First-principles data

| compound | space group | system | theory | remark | change in the rigid work of separation per Mo atom (from the pure crystal's) [eV] | peak traction (in rigid separation) [GPa] | relative change in the peak traction (from the pure crystal's) [%] |
|---|---|---|---|---|---|---|---|
| Cu | #225 | (111) cleavage through a layer of substitutional Mo on Cu sites, molybdenum sheet concentration 4.52/nm², equivalent to 1 in every 4 primitive planar cells, neutral supercell, split at an interlayer distance of 2.06 Å | r2SCAN | not checked against measurements | 0.08 | 22.8 | 2.4 |